Simulation summary

Formula & Symmetry & Case & Method & Remark & Result \\
\hline
InP & F-43m & intrinsic stacking fault on (111), under 3% compressive strain along the plane's normal, counting the work against that constant stress & r2SCAN & not checked against measurements & fault energy 28.8 mJ/m² \\
dissociation of adsorbed TaCl$_4$ into TaCl$_3$* and Cl* on Si-terminated TaSi$_2$(10-12) & - & - & rev-vdW-DF2 & this method missed its lab check & activation barrier from the adsorbed reactant 0.01 eV \\
indium gallium zinc oxide (InGaZnO$_4$) & P2/m, monoclinic & O$_{\mathrm{i}}$, Ga and Zn ordered in rows, charge -2, atom: O with 1 Ga at 1.87 Å, 3 Zn at 1.97 to 2.19 Å and 1 O at 2.42 Å, part of the defect & PBEsol ΔSCF on r2SCAN geometries & such values missed their lab check & core-level O 1s binding-energy shift (relative to the mean over O's sites in the perfect crystal) -2.03 eV \\
OH-terminated amorphous SiO$_2$ (4.1 OH nm⁻²) & - & reaction Ru(PhEt)(Et-chd) → Ru(PhEt)* + Et-chd (Ru(PhEt)(Et-chd) = (1-ethyl-1,4-cyclohexadiene)(ethylbenzene)ruthenium) at a full inhibitor layer of (dimethylamino)trimethylsilane (bound by SiMe3(NMe2) + H* → SiC3H9* + C2H7N; 2.8 per nm²), less one molecule per cell,, 1.45 nm² cell & rev-vdW-DF2//r2SCAN+rVV10 & not checked against measurements; a spectator ligand has slipped on or left its metal; one patch of a glass that a learned potential made; the slab has a lower form & reaction energy (from the separated reactants to the separated products) 2.22 eV \\
CH adlayer on Si-terminated C54-TiSi$_2$(111) & - & 1.36 nm² cell & optB88-vdW//rev-vdW-DF2 & not checked against measurements; the surface itself rearranges; at best metastable in rev-vdW-DF2 & mean formation energy per adsorbate (12.5 per nm², against CH4(g) and H2(g)) 1.65 eV \\
amorphous HfO$_2$ with a surface OH density of 6.7 nm⁻² & - & Hf atom (bonded to 3 N and 5 C, and to O of the surface) of intact adsorbed HfCp(NMe2)3, coverage 0.84 per nm² & PBEsol ΔSCF on r2SCAN+rVV10 geometries & its lab check passed, but had no case like this; one small patch, and a learned potential made the glass; at best metastable, as a reacted form is lower; a bond of the surface opens; less sure for a transition metal in a compound & core-level Hf 4f7/2 binding-energy shift (relative to the substrate's own line) 0.06 eV \\
Ir(111) with a quarter monolayer of O adsorbed at fcc hollows in a (2×2) pattern & - & intact adsorbed C2H6, coverage 0.98 per nm² & r2SCAN on r2SCAN+rVV10 geometries & - & work function with the adsorbate 5.27 eV \\
the gas-phase dissociative ionization e⁻ + CuCl(C2H4) → CuCl⁺ + C2H4 + 2 e⁻ & - & - & r2SCAN-D4//ωB97X-D3(BJ) & not checked against measurements & thermochemical threshold energy at 0 K 11.87 eV \\
P replacing In near the interface of Al$_2$O$_3$ on In-terminated InP(001) & - & 0.9 Å into the InP from interface 1, the upper cation-terminated (001) face of InP against Al2O3, at a site bonded to 3 O + 2 P & TASK & one site in one model; shallow levels aren't counted; a charge may be bound only by the small cell & stable charge with the Fermi level at the VBM of InP 0.00 e; stable charge with the Fermi level at the CBM of InP -2 e \\
B-Ta2O5 & C2/c & Zn on Ta's site & G0W0 from r2SCAN + r2SCAN relaxation energies & the host's gap is unsure; the carriers probably lie mostly on the host's atoms; a doubtful quasiparticle; not converged with the cell's size; not checked against measurements & transition level above valence band (+1/-3) 1.40 eV \\
polar orthorhombic (Pca21) Hf0.5Zr0.5O2 with Ti on 6.25% of the cation sites & - & (111) film at +2% biaxial strain, one quasi-random Hf15Zr15Ti2O64 cell, uniform polarization reversal with the polar and spacer layers swapping roles & r2SCAN+rVV10 & another path to the same state is lower & volume per cation site (at the transition state) 35.46 Å³; calculated band gap (at the transition state) 3.80 eV \\
bare Mo(110) surface & - & reaction MoOCl4 → MoCl4* + O* at a full inhibitor layer of 3-hexyne (bound by hexyne → C6H9* + ½ H2; 3.3 per nm²), 1.54 nm² cell, gas at 10 Pa & transition-state theory on rev-vdW-DF2//r2SCAN+rVV10 & not checked against measurements; from a constrained structure, not a true saddle; the adsorbed precursor is ionized, so this holds only at about one per cell; with estimated vibrations & log10 of the rate constant of the reaction from the adsorbed state in s⁻¹ (400 °C) 9.8; log10 of the forward rate per site in s⁻¹, ignoring the reverse reaction (400 °C) 4.1 \\
first transition state (TS1) along the pathway by which HF breaks the V–O bond of VO(OH)$_2$-OVO(OH)$_2$ (a cluster representing V$_2$O$_5$) in water & - & 3 further explicit waters, etchant at 1 mol/L, a path on which the metal first binds the new group; at this point: V-F forms & B3LYP-D4/C-PCM & - & V-O distance (bond to the leaving group) 1.795 Å; magnitude of the imaginary frequency 89 cm-1; V-F distance (forming bond) 2.462 Å; angle between the forming bond and the bond to the leaving group 79 degrees \\
gas-phase Cl-loss channel [CrO$_2$Cl]⁺ → [CrO$_2$]⁺ + Cl & - & - & ωB97M-V//ωB97X-D3(BJ) & not checked against measurements; the double hybrid and the other functionals disagree; unsure, as CCSD(T) disagrees & dissociation energy at 0 K 2.52 eV \\
NMe3 adsorbed on bare W(110) & - & coverage 0.88 per nm², intact & r2SCAN+rVV10 & - & deformation energy of the surface 0.14 eV; deformation energy of the adsorbate 0.08 eV; interaction energy of the deformed adsorbate and surface -1.64 eV; nonlocal dispersion term of the adsorption energy -0.47 eV \\
β-Si$_3$N$_4$(0001), bare & - & reaction Hf(NMe2)4 → Hf(NMe2)3* + NMe2* (dissociative adsorption), 1.50 nm² cell & ωB97M-V//r2SCAN+rVV10 & r2SCAN+rVV10 missed its lab check on barriers; a higher saddle may lie on the way; the saddle may be that of another motion & activation barrier (from the adsorbed state) 0.75 eV; transition-state energy (relative to the separated reactants) -5.73 eV \\